formula	space group	functional	result
rhombohedral Cs3AuSe2	R-3c, No. 167	r2SCAN+rVV10	mh* (ab plane) 2.4 mₑ; hole effective mass along c 2.6 mₑ
rhombohedral Sr2PdPtO6	R-3, No. 148	DFT-r2SCAN	mh* (ab plane) 2.5 mₑ; hole effective mass along c 2.4 mₑ
Cs2AtBr7	I4/mmm	r2SCAN+rVV10	hole effective mass along c 0.096 mₑ
RbLiOsBr6	P312	r2SCAN+rVV10	mh* (ab plane) 5.8 mₑ
monoclinic CsRb2KBr4	P2/m, No. 10	r2SCAN+rVV10	hole effective mass along the b axis 2.5 mₑ; hole effective mass along a direction 2° from [101] 2.7 mₑ; hole effective mass along a direction 2° from [10−1] 5.0 mₑ
orthorhombic Cs2FeCrS4	Fddd, No. 70	r2SCAN+rVV10	hole effective mass along a 1.2 mₑ
orthorhombic Cs2NaCl3	Cmcm, No. 63	r2SCAN+rVV10	hole effective mass along c 0.99 mₑ; hole effective mass along a 11 mₑ
monoclinic CrGeS3	P21/m, No. 11	r2SCAN+rVV10	effective hole mass along a direction 22° from the a axis 0.92 mₑ; hole effective mass along the b axis 1.7 mₑ; hole effective mass along a direction 12° from [101] 3.4 mₑ
monoclinic RbAlS3	Cc, No. 9	r2SCAN+rVV10	hole effective mass along a 1.4 mₑ; hole effective mass along the b axis 1.6 mₑ; mh* (⊥ ab plane) 2.8 mₑ
Rb2MnH5	P4/mmm	DFT-r2SCAN	mh* (ab plane) 9.4 mₑ; hole effective mass along c 0.36 mₑ
Na2LaYO4	P2/m	DFT-r2SCAN	hole band mass in a direction inclined at 5° to [001] 0.87 mₑ; hole effective mass along the b axis 2.0 mₑ; hole eff. mass (5° from bc-plane normal) 5.5 mₑ
orthorhombic Cs2Be3S4	Ibam, No. 72	DFT-r2SCAN	hole effective mass along a 1.2 mₑ; hole effective mass along the b axis 1.6 mₑ; hole effective mass along c 9.1 mₑ
monoclinic C16H12O2S2	P21/c, No. 14	r2SCAN+rVV10	effective hole mass along a direction 4° from the a axis 5.1 mₑ; hole effective mass along the b axis 6.0 mₑ; hole effective mass at 4° from the normal to the ab plane 8.4 mₑ
Ba2AgO2F	R-3m	DFT-r2SCAN	mh* (ab plane) 5.3 mₑ; hole effective mass along c 18 mₑ
BiIn2TaO8	Cmmm	DFT-r2SCAN	hole effective mass along a 1.9 mₑ; hole effective mass along c 2.1 mₑ; hole effective mass along the b axis 2.2 mₑ
tetragonal RbTl2VSe4	I-42m, No. 121	r2SCAN+rVV10	mh* (ab plane) 0.69 mₑ; hole effective mass along c 1.1 mₑ
orthorhombic RbGdZnSe3	Cmcm, No. 63	r2SCAN+rVV10	hole effective mass along a 0.29 mₑ; hole effective mass along the b axis 3.1 mₑ; hole effective mass along c 3.6 mₑ
trigonal Pb2SICl	P3m1, No. 156	r2SCAN+rVV10	mh* (ab plane) 1.2 mₑ; hole effective mass along c 1.3 mₑ
orthorhombic RaLa2H8	Immm, No. 71	DFT-r2SCAN	hole effective mass along a 0.38 mₑ; hole effective mass along c 0.93 mₑ; hole effective mass along the b axis 2.3 mₑ
triclinic PuH2Cl8	P-1, No. 2	r2SCAN+rVV10	hole eff. mass (4° from bc-plane normal) 2.6 mₑ; hole effective mass mh* at 4° from [010] 4.8 mₑ; hole effective mass at 2° from the normal to the ab plane 26 mₑ
monoclinic Ba2CrUS6	C2/m, No. 12	DFT-r2SCAN	hole effective mass along the b axis 2.2 mₑ; hole effective mass along c 2.5 mₑ
rhombohedral RbK2Mg3H9	R-3m, No. 166	DFT-r2SCAN	mh* (ab plane) 1.2 mₑ; hole effective mass along c 0.85 mₑ
orthorhombic RbHgICl2	Pmmn, No. 59	r2SCAN+rVV10	hole effective mass along the b axis 1.0 mₑ; hole effective mass along a 2.8 mₑ; hole effective mass along c 3.2 mₑ
Cs3YPu2Se6	C2/m	r2SCAN+rVV10	hole effective mass along the b axis 46 mₑ